First-principles data

| compound | space group | case | functional | remark | result |
|---|---|---|---|---|---|
| Pb4SO7 | R3, no. 146 | - | SevenNet-0 (machine-learned potential) | doubtful: the cell and its end members may not have kept one structure | enthalpy of mixing ΔH_mix from the Pa-3 end members PbO2 and PbS2 79.52 meV atom⁻¹ |
| Sr2PbO4-type dicadmium stannate | - | (010)-oriented surface, film 9.9 angstroms in thickness | DFT-HSE06 | - | calculated bandgap energy 2.1 eV |
| HfMoGe | Pnma, no. 62 | (001)-oriented surface, film 16.5 angstroms in thickness | r²SCAN+D3(BJ) | - | surface energy per unit area 2.7 J/m2 |
| BaCuGa3 | I4mm | (100) surface, 4.4 Å film | DFT-r2SCAN | - | surface energy per unit area 0.8 J/m2 |
| Cd2SnS2Se | P3m1 | (11-20) surface, 4.0 Å film | DFT-HSE06 | - | IP 6.0 eV |
| BaPtIn3 | P4/nmm, no. 129 | (100)-oriented surface, film 7.2 angstroms in thickness | DFT-HSE06 | doubtful: it includes the strain energy of another functional's geometry | surface energy per unit area 0.7 J/m2 |
| rutile GeO2 | P42/mnm | Nb substituting for Ge, 1 in 16 | vdW-DF | doubtful: it includes the strain energy of another functional's geometry | substitutional energy -3.4 eV |
| TaNbW4Mo2 | P-4m2, no. 115 | Zr(W) (site 1 of 3), 25% Zr doping | DFT-r2SCAN | - | unit-cell edge length a 4.559 Å; lattice parameter c 6.490 Å; mean distance between the dopant and its 8 nearest neighbours 2.829 Å; relative change in volume per atom 3.830 % |